- Mn7F18 [P-1]: r2SCAN+U bulk-to-shear modulus ratio 1.84, longitudinal sound velocity 3.81 km s⁻¹, vt 2.14 km s⁻¹, average sound velocity 2.38 km s⁻¹, Debye temperature θD 287 K, minimum lattice thermal conductivity 0.74 W m-1 K-1
- Sc2Hf2N3 [C2/m]: DFT-r2SCAN (remark: metallic, and in good metals electrons carry most of the heat) bulk-to-shear modulus ratio 1.45, longitudinal sound velocity 6.45 km s⁻¹, vt 3.87 km s⁻¹, average sound velocity 4.28 km s⁻¹, Debye temperature θD 539 K, minimum lattice thermal conductivity 1.4 W m-1 K-1
- SrAgIn3 [I4mm]: DFT-r2SCAN (remark: metallic, and in good metals electrons carry most of the heat) bulk-to-shear modulus ratio 2.44, longitudinal sound velocity 3.34 km s⁻¹, vt 1.72 km s⁻¹, average sound velocity 1.93 km s⁻¹, Debye temperature θD 192 K, minimum lattice thermal conductivity 0.42 W m-1 K-1
- Co2TeO3 [C2/c]: r2SCAN+U bulk-to-shear modulus ratio 2.51, longitudinal sound velocity 3.62 km s⁻¹, vt 1.85 km s⁻¹, average sound velocity 2.07 km s⁻¹, Debye temperature θD 255 K, minimum lattice thermal conductivity 0.70 W m-1 K-1